First-principles data

N12 predicts that tantalum incorporated on the cobalt sublattice (Ta_{Co}) in C15 Co2Ti (1 in every 16 substituted) has an electronic density of states near the Fermi level (within about 0.4 eV) of 1.423 states/eV per atom.
r²SCAN predicts that Sb substituting for Ge in SrLaAuGe (F-43m) (1 in 8) has an electronic density of states near the Fermi level (within about 0.4 eV) of 0.452 states/eV per atom.